crystal, system, theory, remark, quadrupole coupling C_Q of ⁷¹Ga [MHz], field-gradient asymmetry η
amorphous InGaZnO4 of low density (4.75 g/cm³), "Ga atom (bonded to 4 O at 1.81 to 1.89 Å) (the 2nd highest in coupling of 4 such), defect-free, quenched sample 8", r²SCAN, such values missed their lab check; a learned potential made the glass, 13.5, 0.52